When Gd-doped wurtzite GaN with Gd on 33.3% of cation sites ((0001) film at +3% biaxial strain, one quasi-random Ga32Gd16N48 cell, uniform polarization reversal through the layered hexagonal structure) is calculated with r2SCAN (remark: the same calculation in r2SCAN+rVV10 missed its lab check; real films switch at far lower fields), the theoretical intrinsic coercivity from the steepest slope of the polarization-reversal path, forward is 23.6 MV/cm and the intrinsic coercive field from the maximum slope of the switching path, backward is 24.0 MV/cm.
We ran r2SCAN on an O atom (bonded to 3 Ga and 1 Zn; to 2 Ga and 1 Zn without the defect; 3.12 Å from the defect) at an O vacancy (charge +2; the missing O was bonded to 2 Ga and 1 Zn; nearest metals Ga at 1.9 Å, Ga at 2.0 Å, Zn at 2.0 Å, Zn at 3.2 Å and Ga at 3.3 Å) in non-crystalline Ga-Zn oxide of metal composition Ga:Zn = 2:1 (remark: not checked against measurements; a learned potential made the glass; includes a lasting rearrangement of the glass; without the cell's charged background, about 0.2 eV higher per unit of positive charge; with the core hole its sign may differ) and found that its initial-state O 1s binding energy relative to the average for oxygen in the defect-free film is 0.29 eV and its O 1s binding energy shift without final-state effects, relative to the same atom in the absence of the defect is -0.03 eV.
When the elementary step HCHO* → CH2* + O* on CO-covered Rh(111) with 9.9 preadsorbed CO per nm² (1.01 nm² cell) is calculated with harmonic transition-state theory on RPBE//rev-vdW-DF2 (remark: the reactant is unbound in this method, so this means little), the decadic logarithm of the forward rate coefficient in s⁻¹ at 200 °C is -6.2, the decadic logarithm of the forward rate coefficient in s⁻¹ at 300 °C is -3.0 and the decadic logarithm of the forward rate coefficient in s⁻¹ at 400 °C is -0.8.
We ran transition-state theory with Eckart tunneling on ωB97M-V//ωB97X-D3(BJ) on the gas-phase reaction Ru(C2H5)Cp(CO)2 + Si(OH)(OSiH3)3 → Ru(OSi(OSiH3)3)Cp(CO)2 + C2H6 (second reactant: a molecular model of a lone silanol; surface modeled: silica) (remark: not checked against measurements; a lower saddle may exist) and found that its log10 of the reaction efficiency k/k_coll at 100 °C in the high-pressure limit is -23.8, its log10 of the reaction efficiency k/k_coll at 200 °C in the high-pressure limit is -20.5, its log10 of the reaction efficiency k/k_coll at 300 °C in the high-pressure limit is -18.3 and its log10 of the reaction efficiency k/k_coll at 400 °C in the high-pressure limit is -16.8.
We ran detailed balance with unit sticking on r²SCAN+rVV10//rev-vdW-DF2 on Al(acac)I2 on the Al-terminated Ni2Al3(10-11) surface (acac: acetylacetonate) (remark: the same calculation in rev-vdW-DF2 missed its lab check on binding energies; some starts fell apart, so it may be short-lived) and found that its log10 of the thermal desorption rate constant k_des in s⁻¹ at 200 °C is -12.8, its log10 of the thermal desorption rate constant k_des in s⁻¹ at 300 °C is -7.1 and its log10 of the thermal desorption rate constant k_des in s⁻¹ at 400 °C is -3.1.
When the band of the umbrella of CH3 bonded to N (2 modes per cell) at the reacting site before the step (O)2Hf(NEtMe)2* + H2O → (O)2Hf(NEtMe)(OH)* + HNEtMe (earlier: Hf(NEtMe)4 binds at O-H and loses NEtMe as HNEtMe, then the grafted group loses NEtMe as HNEtMe to another O-H) on amorphous SiO2 surface with 4.1 OH groups per nm² (1.5 nm² cell) is calculated with PBEsol (remark: not checked against measurements; one small patch, and a learned potential made the glass), the infrared band strength per cell for out-of-plane polarisation is 0.6 km/mol.
When the reaction Cr(acac)3* → Cr vacancy + Cr(acac)3(g) at a top Cr atom (originally bonded to 5 F) on 5-fold site on the CrF3(01-12) surface (1.27 nm² cell) is calculated with rev-vdW-DF2//r²SCAN+rVV10 (remark: not checked against measurements; a state may be metastable; crowded by its periodic images; includes a rearrangement of the surface; its electronic state is in doubt), the energy to desorb the etch product is 2.92 eV.
When a C atom (bonded to H, 2 C and Co; one of 5 alike) of intact adsorbed CoCp(CO)2 on bare (0001) β-Si3N4 (coverage 0.67 per nm²) is calculated with r²SCAN+rVV10 (remark: the surface is metastable, as it has a lower form), the C-H bond distance is 1.08 Å, the r(C-C) is 1.43 Å, the C-Co bond distance is 2.07 Å and the height h above the top non-H atom of the adsorbate-free slab is 3.0 Å.
We ran optB86b-vdW on r²SCAN geometries on silicon-site cadmium (Cd_Si) in orthorhombic Ni2Si in Pnma, No. 62 (rich limits set by the pure elements or spontaneous vacancies, ignoring other compounds) (remark: not checked against measurements) and found that its defect formation energy of dissolved Cd, Ni-rich chemical potentials, bulk Cd reference is 0.42 eV and its defect formation energy of dissolved Cd, Si-rich chemical potentials, bulk Cd reference is 2.03 eV.
We ran r²SCAN on PBEsol geometries on randomly placed Nb atoms on Ir sites in cubic Ir in Fm-3m, No. 225 (5.8 per 100 lattice sites) and found that its DOS at EF is 0.81 states/(eV atom).
When the reaction O-H* + GeCl4 → O-GeCl3* + HCl (first ligand exchange) on hydroxylated α-Al2O3(0001), with 15.3 bridging OH per nm² (1.37 nm² cell) is calculated with HSE06-D3(BJ)//r²SCAN+rVV10 (remark: r2SCAN+rVV10 missed its lab check on barriers), the ΔE‡ relative to the adsorbed reactants is 0.58 eV, the saddle-point energy relative to the reactant asymptote is -0.04 eV and the overall barrier Eb (biggest climb from any state to a downstream state, up to and including desorption) is 0.60 eV.
We ran r2SCAN on hexagonal ZnO in P63mc, No. 186 (wurtzite structure, in compression along [2-1-10], other stresses relaxed) (remark: on a k-mesh that may miss the band edges; past the first instability in r2SCAN) and found that its calculated energy gap Eg when compressively strained by 26% is 0.00 eV, its calculated energy gap Eg when compressively strained by 28% is 0.00 eV and its calculated energy gap Eg when compressively strained by 30% is 0.00 eV.